First-principles data

When ordered ZnS0.5Se0.5(11-20) (space group R3m) (3.9 Å thick film) is calculated with PBEsol, the theoretical band gap is 2.64 eV.
We ran MS2 on ordered TiTa0.5Nb0.5O4 (space group Immm) and found that its theoretical band gap is 0.00 eV.
When Co3Ir (space group P-6m2) is calculated with PBE, the theoretical band gap is 0.00 eV.
When NaCl-type thallium bromide(110) (9.3 Å thick film) is calculated with HSE06@PBE, the theoretical band gap is 3.43 eV. Experimentally, bulk TlBr (cubic, Pm-3m) has a band gap of 2.68 eV (298 K).